DFT results

compound	space group	system	theory	remark	RPBE adsorption energy of H relative to that of Cl [eV]
Ti4N5	P-1	slab: large	RPBE	−0.14 eV on another face	0.28